Calculated properties

We ran DFT (r2SCAN) on Au8SiSn2 [C2/m] and found that its unscreened intraband plasma energy is 6.01 eV, its minimum unscreened ħω_p over polarizations is 5.31 eV, its energy of the lowest plasmon mode is 11.57 eV, its plasmonic FOM (−Re ε/Im ε) at 633 nm is 1.1, its fraction of incident sunlight absorbed by an opaque specimen is 24 % and its luminous transmittance of a 10 nm thick film is 25 %.